a near-interface V_O–Cl defect in an a-Al2O3/ML MoS2 stack (1.5 Å into the amorphous Al2O3 from interface 1) was studied in HISS (remark: one site in one model; includes a wider rearrangement of the stack; a lower structure may be missing; not checked against measurements), where its E_b (>0 bound, free Cl atom reference) with E_F at the VBM of ML MoS2 equals 1.60 eV, its binding energy relative to a free Cl atom, positive if bound, Fermi level at the gap center of 1L MoS2 equals 2.68 eV and its binding energy relative to a free Cl atom, positive if bound, Fermi level at the conduction-band bottom of 1L MoS2 equals 3.75 eV.
Within HISS, an N vacancy with added Cl near the interface of SiO2 on the polar faces of GaN (1.3 Å into the GaN from interface 1, the Ga face, (0001), of GaN against SiO2) (remark: one site in one model; the defect moves or rebonds away from this site; includes a wider rearrangement of the stack; not checked against measurements) is found to have a binding energy E_b referenced to an isolated Cl atom, positive for a bound state, with the defect charge unchanged at 0 of 2.26 eV and an E_b vs. free Cl atom (E_F = E_c of GaN, > 0 if bound) of 1.75 eV.
an O vacancy with added Cl near the interface of HfO2 on Si(001) (0.3 Å into the amorphous HfO2 from interface 1, the upper (001) face of Si against HfO2) was studied in HISS (remark: one site in one model; the defect moves or rebonds away from this site; a nearby site is lower; includes a wider rearrangement of the stack; not checked against measurements), where its E_bind (isolated Cl atom reference, E_F = E_VBM(Si), > 0 if bound) equals 4.60 eV, its binding energy referenced to a single Cl atom in vacuum (Fermi level midway between the Si VBM and CBM, positive for exothermic binding) equals 3.89 eV and its energy gained on binding a free chlorine atom when the Fermi level lies at the conduction band minimum of silicon equals 3.19 eV.
A Si dangling bond (backed by three Si, a centre of the Pb family) with added Cl near the interface of Si2N2O/Si(001) interface (0.9 Å into the Si from interface 1) was studied in HSE06 (remark: one site in one model; the site was built around H, so may be tight; a lower structure may be missing; not checked against measurements), where its binding energy E_b referenced to an isolated Cl atom, positive for a bound state, with the defect charge unchanged at 0 equals 2.65 eV, its E_bind (isolated Cl atom reference, E_F = E_VBM(Si), > 0 if bound) equals 2.53 eV, its binding energy referenced to a single Cl atom in vacuum (Fermi level midway between the Si VBM and CBM, positive for exothermic binding) equals 2.65 eV and its energy gained on binding a free chlorine atom when the Fermi level lies at the conduction band minimum of silicon equals 2.63 eV.
Within r2SCAN, a Si dangling bond (backed by three Si) with added Cl near the interface of SiO2 on Si0.75Ge0.25(001) strained to Si (0.8 Å into the Si0.75Ge0.25 from interface 2) (remark: one site in one model; the site was built around H, so may be tight; a lower structure may be missing; not checked against measurements) is found to have a binding energy E_b referenced to an isolated Cl atom, positive for a bound state, with the defect charge unchanged at 0 of 3.44 eV, a chlorine binding energy referenced to the free atom (Fermi energy at the Si0.75Ge0.25 valence-band maximum, positive if favourable) of 3.44 eV, a binding energy with respect to free atomic chlorine for a mid-gap Fermi level in Si0.75Ge0.25 (positive means favourable) of 3.44 eV and an E_b vs. free Cl atom (E_F = E_c of Si0.75Ge0.25, > 0 if bound) of 3.31 eV.